Computed values

Ge2Mn2Y(100) surface (space group I4/mmm) (5.8 Å film) was studied in r2SCAN meta-GGA, where its electronic density of states near the Fermi level (within about 0.2 eV) equals 0.626 states/eV per atom, its spin polarisation in the vicinity of the Fermi level equals 31.32 % and its maximum atom-resolved spin moment equals 4.057 μB. NbV4W5(110) surface (space group P4/mmm) (6.5 Å film) was studied in HSE06 hybrid DFT (remark: doubtful), where its electronic density of states near the Fermi level (within about 0.2 eV) equals 0.736 states/eV per atom.